Computed values

When the band of the bend of SH bonded to Ge (3 modes per cell) at the reacting site before the step S-H* + Hf(NMe2)4 → S-Hf(NMe2)3* + HNMe2 on Ge(100)-(2×1), with one SH and one H on each dimer, and every SH on the same side of the row (1.3 nm² cell) is calculated with r2SCAN+rVV10 (remark: not checked against measurements), the infrared intensity I⊥ (per cell, field perpendicular to the surface plane) is 4.3 km/mol.
When an O vacancy near the interface of SiO2 on Si(001) (3.1 Å into the amorphous SiO2 from interface 2, at a site bonded to 2 Si) is calculated with HISS (remark: one site in one model; the carrier is trapped on other atoms nearby; its rebonding leaves an atom further out short of a bond; the defect moves or rebonds away from this site; the same calculation in HSE06 missed its lab check), the disproportionation energy U_eff for 2 D^q → D^(q+1) + D^(q−1), q = 0 is 4.12 eV.
When the band of the O-H stretch of hydrogen-bonded OH bonded to two Hf (the higher in wavenumber of 2 such; one mode per cell) at the reacting site after the step O-H* + O-Hf(OH)3* → (O)2Hf(OH)2* + H2O (earlier: HfCl4 binds at O-H and loses Cl as HCl, then H2O replaces the grafted group's Cl with OH, releasing HCl (three times)) on (-111) facet of monoclinic HfO2 hydroxylated to 2.3 terminal and 2.3 bridging OH sites per nm² (1.3 nm² per periodic cell) is calculated with r2SCAN+rVV10 (remark: such values missed their lab check in r2SCAN+rVV10; the product may have lower forms), the wave number (harmonic) is 3647 cm^-1 and the harmonic frequency ω of the deuterated analog (D for H) is 2655 cm^-1.
When the ligand transfer O* + SO2Cl2 → O-SO2Cl* + Cl*, which hands Cl to a top Al atom (originally bonded to 3 O) on adsorbate-free α-Al2O3(0001) (1.37 nm² slab cell) is calculated with rev-vdW-DF2//r2SCAN+rVV10 (remark: not checked against measurements; includes a rearrangement of the surface), the reaction energy with the separated reactants as the zero of energy is -2.44 eV.
We ran PBEsol on r2SCAN geometries on substitutional Ge on the Ir site in IrO2 (#136) (remark: not checked against measurements) and found that its solution energy of Ge relative to bulk Ge and bulk Ir is -2.22 eV.
We ran HISS on a Ge dangling bond (backed by three Si) with added OH near the interface of SiO2 on relaxed Si0.75Ge0.25(001) (0.6 Å deep in Si0.75Ge0.25, measured from interface 2) (remark: one site in one model; the site was built around H, so may be tight; a lower structure may be missing; the passivant doesn't stay bonded at the defect; the defect moves or rebonds away from this site; its rebonding leaves an atom further out short of a bond; its depth differs with its charge; not checked against measurements) and found that its binding energy (positive if bound) relative to a free OH radical, charge -1 before and after is 2.28 eV.
When a V_O–H complex near the a-Al2O3/β-Ga2O3(-201) interface (β-Ga2O3, d = 6.0 Å from interface 1) is calculated with TASK (remark: one site in one model; shallow levels aren't counted; the passivant doesn't stay bonded at the defect; its depth differs with its charge), the equilibrium charge state for EF at EV of β-Ga2O3 is 3 e and the lowest-formation-energy charge state, EF at CBM of β-Ga2O3 is 1 e.
When the etch step (*O)3SiCl + HF(g) + HF(g) → (*O)2SiClF + *OH + HF(g) (HF breaking the Si-O back bond, with a second HF as the proton's relay) on α-cristobalite SiO2(101) with a surface Cl concentration of 4.9 × 10¹⁴ atoms/cm² (A_cell = 1.63 nm²) is calculated with HSE06-D3(BJ)//r2SCAN+rVV10 with a CCSD(T) cluster correction (remark: not checked against measurements), the pre-reaction coadsorption energy of the two molecules (negative values indicate binding) is -0.48 eV, the reaction energy ΔEr (free reactants → free products) is 0.66 eV and the relative energy of the adsorbed product state (separated reactants = 0) is 0.51 eV.
We ran r2SCAN meta-GGA on Pb on Al's site in InAl3As4 (P-43m) (an ordered alloy) and found that its QTAIM charge of the Pb atom with the defect in the +1 charge state is 0.63 e, its QTAIM charge of the Pb atom with the defect in the 0 charge state is 0.61 e and its QTAIM charge of the Pb atom with the defect in the -1 charge state is 0.61 e.
When the complex formed by an O monovacancy and substitutional N on the O site in cubic Y2O3 (#206) (charge 0, spin 1/2, about C1 symmetry, nucleus: Y with 4 O at 2.20 to 2.34 Å and 1 N at 2.25 Å, 4.25 Å from the atom with the most spin) is calculated with DD-PBE0 on HSE06 geometries, the net spin within the atom's Voronoi cell is 0.165 electrons.
When the complex formed by a substitutional Te dopant and a substitutional Sb dopant in c-Si (charge 0, spin 1/2, about C3v symmetry, nucleus: Te with 3 Si at 2.56 to 2.57 Å and 1 Sb at 3.25 Å, part of the defect, 2.56 Å from the atom with the most spin) is calculated with r2SCAN on HSE06 geometries (remark: the cell is far too small for this state; the isotropic part lacks core polarization; in a test radical the isotropic part was over 25% off the all-electron value), the Fermi contact hyperfine coupling of ¹²⁵Te is -1854 MHz and the anisotropic ¹²⁵Te hyperfine constant b (A∥ = a + 2b) is -49.8 MHz.
When an O atom (bonded to 4 In; 3.10 Å from the defect) at interstitial H (charge -1; as a hydroxyl; nearest metals In at 2.4 Å, In at 2.6 Å, In at 2.6 Å, In at 2.9 Å and In at 2.9 Å) in glassy In2O3 is calculated with r2SCAN meta-GGA (remark: not checked against measurements; a learned potential made the glass; it may ionize in a larger cell; metals trap two of the electrons, and in HSE06 such forms are almost never as stable as charge +1; includes a lasting rearrangement of the glass; without the cell's charged background, about 0.2 eV higher per unit of positive charge; with the core hole its sign may differ), the initial-state O 1s core-level shift (CLS) from the mean O binding energy in the defect-free film is 0.00 eV and the defect-induced initial-state shift in the O 1s binding energy of the same atom is -0.12 eV.
When the reactant complex of the gas-phase ligand exchange Ru(Me-amd)2(CO)2 + AlCl3 → Ru(Me-amd)Cl(CO)2 + Al(Me-amd)Cl2 (singlet; Me-amd: N,N'-dimethylacetamidinate) is calculated with ωB97X-D3(BJ), the entropy relative to the separated reactants at 298 K and 1 bar is -214.2 J/(mol K) and the Hirshfeld charge of the first reactant fragment is 0.38 e.
When gaseous Pd(acac)2 (name: bis(acetylacetonato)palladium) is calculated with binary-encounter-Bethe (BEB) theory on G0W0 levels//ωB97X-D3(BJ) (remark: not checked against measurements), the total ionisation cross section σ_ion for 70 eV electrons is 38.6 Å², the total ionisation cross section σ_ion for 100 eV electrons is 38.2 Å², the total ionisation cross section σ_ion for 200 eV electrons is 31.3 Å², the total ionisation cross section σ_ion for 500 eV electrons is 18.8 Å² and the total ionisation cross section σ_ion for 1000 eV electrons is 11.5 Å².
When substitutional Er on the Ga site in zinc blende GaP (#216) is calculated with DD-RSH-CAM (remark: a further charge may be stable), the sole stable charge state is 0.00 e.
When O_i near the a-HfO2/a-InGaZnO4 interface (0.8 Å inside amorphous HfO2 from interface 2, 1×Hf + 1×In + 1×O bonding in charge state 0, 3×Hf + 1×In in charge state -2) is calculated with HSE06 hybrid DFT (remark: one site in one model), the net spin magnetic moment in charge state 0 is 0.00 μB, the shortest interatomic distance from the O atom to a bonded neighbor, O, charge state 0 is 1.446 Å and the intrinsic atomic orbital (IAO) partial charge of O in charge state 0 is -0.42 e.
We ran DD-PBE0 on HSE06 geometries on B on Al's site next to interstitial N in wurtzite AlN (P63mc) (charge +2, spin 1/2, about Cs symmetry, nucleus: N with 2 N at 1.40 to 1.41 Å and 1 B at 1.45 Å, part of the defect and with the most spin) and found that its ¹⁴N Fermi contact hyperfine constant is 38.4 MHz, its dipolar hyperfine coupling T of ¹⁴N (A∥ = A_iso + 2T) is 34.8 MHz, its CQ(¹⁴N) is 4.07 MHz and its net spin within the atom's Voronoi cell is 0.556 electrons.
When the complex formed by substitutional W on the Hf site and substitutional Al on the Hf site in ordered Hf0.5Zr0.5O2 (#7) (polar orthorhombic phase, Hf and Zr in alternate (001) planes, charge -2, spin 3/2, about C1 symmetry, nucleus: Zr with 7 O at 2.05 to 2.29 Å, 3.42 Å from the atom with the most spin) is calculated with HSE06 hybrid DFT, the net spin within the atom's Voronoi cell is 0.013 electrons, the Ns↑ − Ns↓ in the atom's PAW sphere is 0.003 electrons and the d-projected spin magnetization within the atom's PAW sphere is 0.009 electrons.
We ran rev-vdW-DF2 on the reaction cyclo[C(O)CCH2CHCCCH2CH2]* → cyclo[CCCH2CH2CCCH2CH]* + O* on Ir(100) (remark: this method missed its lab check) and found that its barrier height from the adsorbed reactant to the transition state is 1.36 eV.
When an O atom (bonded to 4 In; 2.94 Å from the defect) at an O vacancy (charge 0; the missing O was bonded to 4 In; nearest metals In at 1.7 Å, In at 2.0 Å, In at 2.5 Å, In at 2.9 Å and Zn at 3.7 Å) in amorphous In-Ga-Zn oxide (In:Ga:Zn = 10:1:1) is calculated with r2SCAN meta-GGA (remark: not checked against measurements; a learned potential made the glass; with the core hole its sign may differ), the initial-state O 1s core-level shift (CLS) from the mean O binding energy in the defect-free film is 0.15 eV and the defect-induced initial-state shift in the O 1s binding energy of the same atom is 0.10 eV.
When the polar Pca2₁ phase of ZrO2 with 6.25 cat.% Pr and compensating vacancies on 1.56% of O sites (σ = 0, Zr30Pr2O63 SQS (one configuration), homogeneous P reversal through P4_2/nmc) is calculated with r2SCAN+rVV10 (remark: this method missed its lab check; real films switch at far lower fields), the ideal coercive field from the steepest point of the switching energy profile, forward is 7.5 MV/cm and the ideal coercive field from the steepest point of the switching energy profile, backward is 4.2 MV/cm.
We ran HSE06 (partly with r2SCAN force constants) + T-matrix and Boltzmann transport on Mg in an interstitial position in B3 AlP (defect charge +2, concentration 1e20 cm⁻³, carrier-phonon scattering not included) (remark: the same calculation in r2SCAN missed its lab check on dopants that give free carriers; the defect's scattering is probably a little low) and found that its lattice thermal conductivity reduction at 300 K is 40 % and its defect contribution to the thermal resistivity at 300 K is 6.3 m K/kW.
When the etch reaction ZnF2(s) + Hacnac(g) → ZnF(acnac)(g) + HF(g) (acnac = 4-iminopent-2-en-2-olate) of solid ZnF2 (P42/mnm) is calculated with RPBE//r2SCAN+rVV10 (remark: only r2SCAN+rVV10 has a lab check's verdict), the overall reaction energy, normalised to the number of atoms removed is 0.96 eV.
We ran r2SCAN meta-GGA on an O atom (bonded to 2 In and 2 Ga at 1.89 to 2.29 Å) (the lower in coupling of 2 such) in amorphous In-Ga oxide (In:Ga = 1:1) (defect-free, quenched sample 8) (remark: such values missed their lab check; a learned potential made the glass) and found that its ¹⁷O C_Q is -2.44 MHz and its EFG asymmetry parameter η is 0.52.
When the reaction Ta-N-H* + Ti(NMe2)4 → Ta-N-Ti(NMe2)3* + HNMe2 (next cycle's ligand exchange; following N-H* + TaCl5 → N-TaCl4* + HCl and then N-TaCl4* + NH3 → N-TaCl3(NH2)* + HCl and then N-TaCl3(NH2)* + NH3 → N-TaCl2(NH2)2* + HCl and then N-TaCl2(NH2)2* + NH3 → N-TaCl(NH2)3* + HCl and then N-TaCl(NH2)3* + NH3 → N-Ta(NH2)4* + HCl; the grafted Ta is bonded to one NH of the surface) on NH2/NH-terminated β-Si3N4(0001) (6.0 and 6.0 nm⁻², respectively) (A_cell = 1.50 nm²) is calculated with rev-vdW-DF2//r2SCAN+rVV10 (remark: r2SCAN+rVV10 missed its lab check on barriers; a lower path may exist; other bonds change too), the forward barrier relative to the initial state of the path is 0.61 eV, the energy of the activated complex with the isolated reactants taken as zero is -0.29 eV, the reverse barrier from the adsorbed products is 0.51 eV and the maximum rise in energy from any state to a later one on the full reaction and desorption profile is 0.70 eV.
We ran HSE06+rVV10 on r2SCAN+rVV10 geometries on one Zr atom on a free-standing GaS monolayer missing one S atom from its upper face (as adsorbed, incident from above, supercell with 63 atoms in the sheet) and found that its highest occupied eigenvalue aligned to the electrostatic vacuum potential on the atom's side is -5.42 eV and its LUMO energy referenced to vacuum at the atom-bearing face is -3.69 eV.
When Cr solute in W2C (#162) (chemical-potential range limited by precipitation of the pure elements or by vacancies forming spontaneously, without other compounds as competing phases) is calculated with RPBE on r2SCAN geometries (remark: not checked against measurements), the Q_int (equilibrium, W-rich, from the most stable site) is 5.27 eV and the Q_int (equilibrium, C-rich, from the most stable site) is 5.32 eV.
When tetragonal P42/nmc Hf0.75Zr0.25O2 with Ti substituting 6.25% of the cations (0 GPa, Hf23Zr7Ti2O64 quasirandom supercell, single configuration) is calculated with GGA-PBEsol (remark: not checked against measurements), the smallest pseudocubic lattice constant is 5.050 Å, the intermediate-length cell edge in the pseudocubic setting is 5.050 Å and the largest of the three pseudocubic cell lengths is 5.181 Å.
When one impact of a neutral 50 eV Ar atom on Mo(110) + 0.5 ML O (3-fold hollow, 2×1) (off-normal angle 75°, line of incidence missing O at 1.1 Å above the top by 1.77 Å and O at 1.1 Å above the top by 0.94 Å, substrate at 0 K, z measured downward from the highest host atom, z < 0 above) is calculated with r2SCAN molecular dynamics (remark: one trajectory, not a mean), the instantaneous depth of the bombarding particle 153.8 fs into the trajectory is -4.75 Å.
We ran LAK with a full core hole on r2SCAN geometries on an O atom (of a hydroxyl; neighbours Zn at 2.05 Å (which has 4 O), Zn at 2.06 Å (4 O), Zn at 2.09 Å (4 O); H at 1.005 Å; 1.0 Å from the defect) at interstitial H (charge +1; as a hydroxyl; nearest metals Zn at 2.3 Å, Zn at 2.4 Å, Zn at 2.8 Å, Zn at 2.9 Å and In at 2.9 Å) in amorphous phase of In-Ga-Zn-O with 1:3:6 cation stoichiometry (remark: such values missed their lab check; a learned potential made the glass) and found that its defect-induced shift of the same atom's O K-edge onset is 1.72 eV and its O K-edge absorption centroid shift relative to the same atom without the defect is 1.01 eV.
When As on Ga's site next to a vacancy of Ga in zinc-blende GaAs (F-43m) (charge 0, spin 1/2, about C1 symmetry, nucleus: As with 4 Ga at 2.45 to 2.47 Å, 4.05 Å from the atom with the most spin) is calculated with HSE06 hybrid DFT (remark: probably depends on the cell's size; rough, as it's sensitive to the k-mesh), the quadrupole coupling constant e²qQ/h of ⁷⁵As is 9.98 MHz and the EFG asymmetry parameter η is 0.49.
When an O atom (bonded to 1 In, 1 Ga and 1 Zn at 1.81 to 2.25 Å) in amorphous phase of In-Ga-Zn-O with 1:2:1 cation stoichiometry (melt-quench model no. 7, without defects) is calculated with HSE06 on r2SCAN geometries (remark: such values missed their lab check; a learned potential made the glass), the ¹⁷O C_Q is 5.99 MHz.